Computed values

[PBEsol on r²SCAN geometries] Rh on Ru's site in amorphous Ru37Ta37N26, mean over sites (remark: not checked against measurements; a learned potential made the glass; only 2 sites gave a value; sites were chosen for an easy hop of the host's atom): barrier to hop into a neighbouring Ru vacancy = 1.26 eV